Simulation summary

formula  symmetry  case  functional  result
NaKTeBr6  P312  +0.5% uniaxial deformation along [11-20]  r2SCAN meta-GGA  lowest zone-centre optic mode frequency (negative when imaginary) 10.10 cm^-1; ε∞ (isotropic average) 3.345; mean long-wavelength refractive index 1.829
Ca2CdBi2  Cmc21  on the lattice of Sr2CdBi2  r2SCAN meta-GGA  lowest zone-centre optic mode frequency (negative when imaginary) 36.71 cm^-1
Ag5Cd  F-43m  -  HSE06 hybrid DFT  lowest zone-centre optic mode frequency (negative when imaginary) -38.23 cm^-1
AlGa2N3  P3m1  -1.5% uniaxial deformation along [0001]  r2SCAN meta-GGA  lowest zone-centre optic mode frequency (negative when imaginary) 127.7 cm^-1; mean phonon thermal conductivity κph at a temperature of 300 K 145.7 W m⁻¹ K⁻¹; κph(300 K) perpendicular to the c axis 162.7 W m⁻¹ K⁻¹; c-axis component of the lattice thermal conductivity tensor at room temperature 111.7 W m⁻¹ K⁻¹; lattice thermal conductivity (κxx + κyy + κzz)/3 at room temperature with one isotope per element 163.2 W m⁻¹ K⁻¹